First-principles data

Within r²SCAN, Li diffusing interstitially in V₂N [P-31m] is found to have a net Bader charge of the Li atom in the transition state of 0.79 e, a m_Li at the TS of 0 μB, a saddle-point relaxation volume of 8.7 Å³, a nearest lithium-nitrogen distance at the transition state of 1.89 Å and a nearest lithium-vanadium distance at the transition state of 1.99 Å.